First-principles data

Task: estimate the PBEsol result for Ta₅Nb (P3̄m1) (+0.75% uniaxial strain along [0001]).
Answer: computed Eg 0.00 eV

Q: What does rev-vdW-DF2 give for Ti₂Pd₃NiGe₃ (Amm2) (-1.5% biaxial strain in the (001) plane)?
A: The mean density of states in a window of roughly ±0.2 eV centred on EF is 0.944 states/eV per atom.

Task: estimate the HSE06+D3(BJ) result for C18H14N2S4 (P21/c) (-0.5% biaxial strain in the (100) plane) (remark: doubtful).
Answer: direction-averaged hole mass mh (harmonic mean) 4.225 m₀

Task: estimate the AM05 result for Cd₂ZnSe₂Te (I4̄m2).
Answer: average electron effective mass 0.07 m₀